compound & system & method & remark & quadrupole coupling C_Q of ⁶⁷Zn [MHz] & field-gradient asymmetry η \\
\hline
amorphous InGaZnO$_{4}$ & Zn atom (neighbours O at 1.91, 1.91, 1.97 and 2.39 Å; nearest metal Ga at 2.84 Å; 2.69 Å from the defect) at an O vacancy (charge +2; the missing O was bonded to 1 In, 1 Ga and 1 Zn; nearest metals In at 2.2 Å, Ga at 2.4 Å, Zn at 2.7 Å, Zn at 2.8 Å and In at 3.2 Å) & DFT (r2SCAN) & such values missed their lab check; a learned potential made the glass & 40.0 & 0.52 \\